First-principles data

| Compound | Symmetry | Case | Functional | Remark | Result |
|---|---|---|---|---|---|
| Zr2Sn3S4Se6 | No. 156 | - | r2SCAN+D3(BJ) | - | density 5.103 g/cm³; mean distance to the nearest neighbour 2.643 Å; lattice constant a 3.753 Å; lattice constant c 30.43 Å; mean distance from the Zr site to its 6 nearest neighbours 2.632 Å |
| SrCa2N2 | No. 164 | - | DFT-PBEsol | - | lowest optical phonon at the zone centre (negative if imaginary) 81.53 cm⁻¹; mean electronic relative permittivity 6.177; long-wavelength refractive index (mean over directions) 2.485 |
| CaCrBr5Cl | No. 1 | - | r2SCAN+rVV10 | - | volume 27.7 Å³/atom |
| TlCl2Br | Cm | at 1.5 GPa | r2SCAN+rVV10 | - | theoretical band gap 2.02 eV |
| ordered Hf1.5Ti0.5Zr2N | No. 69 | - | optB86b-vdW | doubtful: it includes the strain energy of another functional's geometry | energy of formation -0.80 eV/atom |
| NaPbTlBr6 | No. 149 | - | DFT (LDA) | - | hole mass (harmonic mean over directions) 1.911 m_e |
| ScCu4Cd | No. 216 | ε_biax = +1.2% in the (110) plane | DFT (LDA) | - | density of states within about 0.2 eV of the Fermi level 0.486 states/eV per atom; energy relative to the unstrained cell 3.312 meV/atom; mean in-plane stress, positive in tension 3.236 GPa |
| ordered Ge0.4Si0.6 | No. 166 | - | HSE12s+SOC | - | theoretical smallest direct gap 1.659 eV |
| CsRbLiRhBr6 | No. 156 | - | DFT-r2SCAN | - | lowest optical phonon at the zone centre (negative if imaginary) 36.67 cm⁻¹; mean electronic relative permittivity 3.436; long-wavelength refractive index (mean over directions) 1.854 |
| ordered PbS0.2Se0.6Te0.2 | No. 107 | - | DFT-HSE06 | - | theoretical band gap 0.84 eV |
| MgSnHg2S4 | No. 8 | - | DFT-HSE06 | - | volume 24.3 Å³/atom |
| Cs2SrMnBr6 | No. 225 | - | DFT-HSE06 | - | largest spin moment on one atom 4.672 μB |